First-principles data

CuIn3P2Te2 in P-4m2; r2SCAN+rVV10; shear modulus: 27 GPa; Young's modulus: 70 GPa
Zr3N4 (trizirconium tetranitride) in R-3m, (0001) face; r2SCAN; ionization energy: 5.99 eV
FeOF (iron(III) oxyfluoride) in Cmmm; r2SCAN+U; shear modulus: 71 GPa; Young's modulus: 184 GPa
Hf2TiN in Immm; r2SCAN; density: 10.72 g/cm³; energy above competing phases: 60 meV/atom; cohesive energy: 6.57 eV/atom; states at Fermi level: 0.45 per eV per atom
In2O3 (diindium trioxide) in Pnma, (1 1 0) face; r2SCAN; ionization energy: 5.76 eV; vs expt.: In2O3 (Ia-3): ionisation energy 8.15 eV
ReB4 (rhenium tetraboride) in P6_3/mmc; r2SCAN; shear modulus: 241 GPa; Young's modulus: 579 GPa
LiZnBeAlSe4 in Pc, (010) surface; r2SCAN+rVV10; surface energy: 0.51 J/m2
MgTaN2 in I4_1/amd, H in an interstitial position (H_{i}); r2SCAN; binding energy of one added H atom: -1.85 eV; volume that one added H atom takes up: 4.3 Å³; change of the cell's net moment with one H atom added: 0.00 μB
MgHf4C3N2 in R-3m; r2SCAN; bulk modulus: 221 GPa
Cd(OH)Cl in P-3m1, (0001) surface; r2SCAN; semilocal ionisation energy: 8.28 eV; semilocal electron affinity: 5.62 eV
Hf3Zr2Hg2C2N2 in R-3m; r2SCAN; energy of formation: -1.19 eV/atom
Ni4Ga2Ge5 in R3m; r2SCAN; net moment: 0.00 μB/atom
KInHfTeSe6 in P312; r2SCAN+rVV10; energy of formation: -0.87 eV/atom
Mg16Zn16Te31S in Cmm2, (0 0 1) face; r2SCAN; surface energy: 0.50 J/m2
4H-gallium(III) antimonide, (10-10) face; r2SCAN; surface energy: 0.61 J/m2
orthorhombic dibismuth triselenide; an optimally tuned hybrid with spin-orbit coupling; computed band gap: 0.76 eV; vs expt.: Bi2Se3 (tetradymite type, R-3m): band gap 0.28 eV
HfReSi in P-62m, (10-10) face; r2SCAN; surface energy: 2.99 J/m2
Nb4VTe4 in I4/m; r2SCAN; net moment: 0.00 μB/atom
ThPaCN in P4/mmm; r2SCAN, for its lowest face; surface energy: 1.23 J/m²; work function: 2.37 eV
Sr2LaAlO5 in C2; r2SCAN0; computed least direct gap: 6.52 eV; density: 5.55 g/cm³; energy above competing phases: 44 meV/atom
BeSnO3 in R-3c; the study of doping limits (r2SCAN, against HSE06's band edges); p-type doping limit above the valence-band top: 1.63 eV; n-type doping limit below the conduction-band bottom: -0.64 eV
Zr2PbN in P63/mmc, (10-12) surface; r2SCAN; work function: 3.54 eV
WRh3 in P63/mmc; r2SCAN; net moment: 0.00 μB/atom
La2Be29Si4 in P321; r2SCAN; volume: 10.4 Å³/atom
Co2HfGe in P6_3/mmc; r2SCAN; bulk modulus: 161 GPa
CdSiN2 in Pna2_1, start: HSE06; G₀W₀@HSE06 (with r2SCAN's spin-orbit coupling added); least direct gap by G0W0 from HSE06 with spin-orbit coupling: 3.97 eV; excess of the least direct gap over the band gap by G0W0 from HSE06 with spin-orbit coupling: 0.56 eV
YNb4S8 in P6_3/mmc; r2SCAN; energy of formation: -1.56 eV/atom
Ca13Pb2Ti15Tc2O48 in P1; r2SCAN; volume: 11.3 Å³/atom
In2GaN3 in Pna2_1; r2SCAN; energy of formation: -0.26 eV/atom
Ta2Te2O11 in C2/c, neutral O vacancy; HSE06; change of the net moment by a vacancy: 0.00 μB
TaNi5Te2 in I4/mmm; r2SCAN; density: 8.96 g/cm³; cohesive energy: 4.74 eV/atom; states at Fermi level: 0.558 per eV per atom
NaSrSn3GeAs4 in R3m; r2SCAN+rVV10; net moment: 0.00 μB/atom